Computed values

| crystal | space group | method | magnetic moment [μ_B/atom] |
|---|---|---|---|
| sodium cuprate(III) (NaCuO₂) | Fd-3m | r2SCAN+U | 0.50 |
| Hf1 Mn1 Sn2 | P-3m1 | r2SCAN | 0.77 |
| Mn2 Si1 | P4/nmm | r2SCAN | 0.00 |
| Cu2 Ni1 O3 | Pmmn | r2SCAN+U | 0.00 |
| Be19B2C9 | P63mc | r2SCANh | 0.00 |
| Co3 Cu1 Ni3 | Pmma | r2SCAN | 1.11 |
| N1 Zn1 Zr1 | P4/nmm | r2SCAN | 0.00 |
| In1 O3 Sb1 | P4₁ | r2SCAN+rVV10 | 0.00 |